Computed values

Task: estimate the DFT (r2SCAN) result for triclinic HfZr<sub>3</sub>O<sub>8</sub> (P-1).
Answer: percent change of axes for 1 percent of volume (a) 0.42, percent change of axes for 1 percent of volume (b) 0.57 and percent change of axes for 1 percent of volume (c) 0.05

Task: estimate the r2SCAN+rVV10 result for tetragonal CuZn<sub>2</sub>AlTe<sub>4</sub> (I-42m).
Answer: percent change of axes for 1 percent of volume (a) 0.34 and percent change of axes for 1 percent of volume (c) 0.32

Task: estimate the r2SCAN+rVV10 result for Cd2TeSe (I-42d).
Answer: percent change of axes for 1 percent of volume (a) 0.34 and percent change of axes for 1 percent of volume (c) 0.32

Task: estimate the DFT (r2SCAN) result for YIrSi (Pnma).
Answer: percent change of axes for 1 percent of volume (a) 0.31, percent change of axes for 1 percent of volume (b) 0.28 and percent change of axes for 1 percent of volume (c) 0.40

Task: estimate the DFT (r2SCAN) result for tetragonal ZrP<sub>2</sub>S<sub>6</sub> (P4<sub>2</sub>/m).
Answer: percent change of axes for 1 percent of volume (a) 0.45 and percent change of axes for 1 percent of volume (c) 0.10

Q: What does DFT (r2SCAN) give for rhombohedral BiScS<sub>2</sub> (R-3m)?
A: The percent change of axes for 1 percent of volume (a) is 0.42 and the percent change of axes for 1 percent of volume (c) is 0.17.

Task: estimate the DFT (r2SCAN) result for RbPdAlF6 (Pnma).
Answer: percent change of axes for 1 percent of volume (a) 0.58, percent change of axes for 1 percent of volume (b) 0.20 and percent change of axes for 1 percent of volume (c) 0.22

Task: estimate the r2SCAN+rVV10 result for monoclinic CuSe<sub>2</sub>O<sub>5</sub> (copper diselenite) (C2/c).
Answer: percent change of axes for 1 percent of volume (a) 0.28, percent change of axes for 1 percent of volume (b) 0.34 and percent change of axes for 1 percent of volume (c) 0.26

Task: estimate the DFT (r2SCAN) result for orthorhombic ScRhSi (Pnma).
Answer: percent change of axes for 1 percent of volume (a) 0.40, percent change of axes for 1 percent of volume (b) 0.31 and percent change of axes for 1 percent of volume (c) 0.28

Task: estimate the DFT (r2SCAN) result for orthorhombic Na<sub>2</sub>PtSe<sub>2</sub> (Cmc2<sub>1</sub>).
Answer: percent change of axes for 1 percent of volume (a) 0.12, percent change of axes for 1 percent of volume (b) 0.41 and percent change of axes for 1 percent of volume (c) 0.47

Task: estimate the DFT (r2SCAN) result for tetragonal Ba<sub>3</sub>SnO<sub>5</sub> (I4/mcm).
Answer: percent change of axes for 1 percent of volume (a) 0.41 and percent change of axes for 1 percent of volume (c) 0.18

Task: estimate the r2SCAN+U result for fresnoite-type Rb<sub>2</sub>V<sub>3</sub>O<sub>8</sub>.
Answer: percent change of axes for 1 percent of volume (a) 0.08 and percent change of axes for 1 percent of volume (c) 0.85